Crystal  Case  Functional  Remark  250 °C desorption rate constant of the gaseous product, as log10(k/s⁻¹)  log10 of the reactive sticking coefficient at 250 °C
methylated a-SiO2 slab modeling SiOCH, bearing 2.8 Si-CH3 groups and 1.4 OH groups per nm²  reaction Ru(tmm)(CO)3 → Ru(tmm)(CO)2* + CO (Ru(tmm)(CO)3 = tricarbonyl(trimethylenemethane)ruthenium) at a full inhibitor layer of (dimethylamino)dimethyl(3,3,3-trifluoropropyl)silane (bound by SiMe2(C2H4CF3)(NMe2) + H* → SiC5H10F3* + C2H7N; 0.7 per nm²), supercell area 1.45 nm², p_gas = 10 Pa  transition-state theory on r²SCAN+rVV10  not checked against measurements; one patch of a glass that a learned potential made; the slab may have a lower form; with estimated vibrations  12.5  -18.5